Calculated properties

* Y2CuGa intermetallic [P4/mmm]: r2SCAN ΔH_f -0.44 eV atom⁻¹
* strontium cobalt tantalum oxide Sr3CoTaO7 [Fmm2]: r2SCAN+U modulus of the tantalum nuclear quadrupole coupling e²Qq/h 983 MHz, highest Ta NQR frequency 209 MHz